* reaction Ti(CH3)(NH3)Cp2* → Ti(CH3)(NH2)Cp2* + H* on N/Ti-terminated TiN(100): harmonic transition-state theory on RPBE//rev-vdW-DF2 log10 of the forward rate constant in s⁻¹ (200 °C) 4.3, log10 of the forward rate constant in s⁻¹ (300 °C) 5.7, log10 of the forward rate constant in s⁻¹ (400 °C) 6.7, log10 of the backward rate constant in s⁻¹ (300 °C, per site at unit coverages) 5.9
* a-In-Ga-O (cation ratio In:Ga = 3:1), O atom (bonded to 3 In and 1 Ga at 2.02 to 2.36 Å), pristine, quenched model 1: r2SCAN with semicore states (remark: such values missed their lab check; a learned potential made the glass) quadrupole coupling C_Q of ¹⁷O -2.50 MHz
* S at the asymmetric 52.2° grain boundary (3 -4 0)/(2 -11 10) (Σ75) in fcc Cu, lowest arrangement found, 8.34 solute atoms per nm²: PBEsol + Landauer transport (remark: the same calculation in r2SCAN missed its lab check on pure metals' clean boundaries; the solute changed the boundary's structure; a lower structure may exist) specific resistance added to the clean boundary's 1.157 fΩ m², specific resistance 1.35 fΩ m², mean electron reflection probability 61.3 %, Landauer conductance per area 0.4529 ×10¹⁵ S/m²
* breaking of the B-O bond of [B(OH)3-OH]⁻ with HF as the aqueous etchant, dissociative reaction path, 1 M etchant, 3 added explicit waters: ωB97M-V/SMD//B3LYP-D4 (remark: this method missed its lab check) Gibbs energy of the reactant complex relative to the separated reactants (25 °C) 1.9 kJ/mol, Gibbs energy of the first transition state relative to the separated reactants (B-O breaks, 25 °C) 7.5 kJ/mol, Gibbs energy of the intermediate relative to the separated reactants (with the bond broken and nothing in its place, 25 °C) -27.4 kJ/mol, Gibbs energy of the second transition state relative to the separated reactants (B-F forms, 25 °C) -2.0 kJ/mol, Gibbs energy of the product complex relative to the separated reactants (25 °C) -26.2 kJ/mol